DFT results

| crystal | space group | method | result | experiment |
|---|---|---|---|---|
| hexagonal Cu3Ta7O19 | P6_3/mcm | r2SCAN+U | calculated band gap 2.12 eV | - |
| tetragonal PdAl2O4 (palladium aluminate) | I-42d | a learned potential, at 300 K with vibrations, on a structure that the potential relaxed and DFT didn't | volume at 300 K with vibrations by a learned potential 13.01 Å³ per atom | - |
| trigonal Ti3Ni2Sn3 | P3m1 | r2SCAN+rVV10 | energy of formation -0.43 eV per atom | - |
| γ-YDS | P2_1/c | r2SCAN | density 4.05 g/cm³; energy above competing phases -22 meV/atom; cohesive energy 6.91 eV/atom | density 4.04 g/cm³ (γ, theoretical density) |
| rhombohedral Cs2NaAs3O9 | R3 | r2SCAN | density 3.84 g/cm³; energy above competing phases 32 meV/atom; cohesive energy 4.07 eV/atom | - |
| orthorhombic CeReCo | Imma | a learned potential, quasi-harmonic to first order, on a structure that the potential relaxed and DFT didn't | mean linear thermal expansion at 300 K by a learned potential 7.9 10⁻⁶/K; mean linear thermal expansion from 300 to 1000 K by a learned potential 8.1 10⁻⁶/K; mean Grüneisen parameter at 300 K by a learned potential 1.41; thermal pressure coefficient at 300 K by a learned potential 3.29 MPa/K; thermal expansion along a at 300 K by a learned potential 13.4 10⁻⁶/K; thermal expansion along b at 300 K by a learned potential 9.5 10⁻⁶/K | - |
| hexagonal Zr3GeN2 | P6_3/mmc | r2SCAN | shear modulus 102 GPa; Young's modulus 260 GPa | - |
| tetragonal Mg6Pd3Sn | P4/mmm | r2SCAN | density 5.19 g/cm³; energy above competing phases 84 meV/atom; cohesive energy 3.02 eV/atom; states at Fermi level 0.37 per eV per atom | - |